1. lead ruthenium bismuth oxide Pb2RuBiO6 [P2_1/c, no. 14], (001) facet, slab thickness = 12.5 Å: r2SCAN+rVV10 (remark: not the ground state) E_vac − E_VBM 4.6 eV
2. cesium magnesium iodide Cs2MgI4 [I4/mmm, no. 139], (100) facet, slab thickness = 5.8 Å: HSE03 E_vac − E_VBM 5.8 eV
3. Cd2SPo [I-42d], (110) surface, 4.4 Å film: MS0 E_vac − E_VBM 5.5 eV
4. RuPS [P21/c], (001) surface, 5.4 Å film: HISS E_vac − E_VBM 5.5 eV
5. CaCuSb [P63/mmc], (11-20) surface, 8.8 Å film: GGA-PBEsol E_vac − E_VBM 4.0 eV
6. RbIF, thin film exposing the (101) face, ~8 Å thick, indexed on the ordered crystal's axes, outermost Rb replaced by K: HISS E_vac − E_VBM 5.5 eV
7. Pb4SnS4Se [Cm], (010) surface, 4.2 Å film: GGA-PBEsol E_vac − E_VBM 4.7 eV
8. GaInSSe [P3m1, no. 156], 2D sheet, 1-layer: LDA E_vac − E_VBM 6.1 eV
9. Mg2Cd3STe4 [R3m], (11-20) surface, 4.5 Å film: HSE E_vac − E_VBM 6.2 eV
10. barium copper selenide BaCu2Se2 [P-3m1, no. 164], (11-20) facet, slab thickness = 6.3 Å: GGA-PBEsol E_vac − E_VBM 3.4 eV
11. magnesium tin antimonide MgSn2Sb2 [Cmc2_1, no. 36], (010) facet, slab thickness = 8.6 Å: HSE (remark: doubtful: this k-mesh is coarse for a metal) E_vac − E_VBM 4.6 eV
12. MgCd2Hg2S5 [I-4m2], (100) surface, 4.1 Å film: HISS+SOC E_vac − E_VBM 6.7 eV
13. iron niobium oxide FeNb2O6 [C2/m, no. 12], (001) facet, slab thickness = 6.0 Å: r²SCAN E_vac − E_VBM 3.6 eV
14. W2Se3Te [Pm], sheet, 1 layer: HSE12s (remark: doubtful: this k-mesh is coarse for a metal) E_vac − E_VBM 5.5 eV
15. Ag2BaGeS4(001) [I222, no. 23], slab thickness = 15.9 Å: GGA-PBEsol E_vac − E_VBM 4.8 eV
16. ZnCN2(110) [I-42d, no. 122], slab thickness = 15.5 Å: r²SCAN E_vac − E_VBM 6.3 eV
17. calcium zirconium oxide Ca2ZrO4 [Pbam, no. 55], (100) facet, slab thickness = 11.4 Å: GGA-PBEsol E_vac − E_VBM 5.7 eV
18. RbBS2, thin film exposing the (11-20) face, roughly 8 Å in thickness, outermost Rb sites occupied by K: GGA-PBEsol E_vac − E_VBM 4.2 eV
19. MgLu2TiO6 [R-3], (11-20) surface, 8.1 Å film: GGA-PBEsol E_vac − E_VBM 6.1 eV
20. Ca-Mg-Bi compound CaMgBi [I4/mmm, no. 139], (100) facet, slab thickness = 4.5 Å: GGA-PBEsol E_vac − E_VBM 3.6 eV
21. CsIO3(100) [Pmn2_1, no. 31], slab thickness = 13.1 Å: r2SCAN+rVV10 E_vac − E_VBM 6.3 eV
22. β-As2Te3 [R-3m], sheet, 2 layers: MS2 E_vac − E_VBM 4.8 eV
23. yttrium tantalum oxide YTaO4 [I4_1md, no. 109], (110) facet, slab thickness = 12.2 Å: r²SCAN E_vac − E_VBM 7.3 eV
24. HfBa2S2Se2(100) [I4/mmm, no. 139], slab thickness = 12.3 Å: LDA E_vac − E_VBM 4.6 eV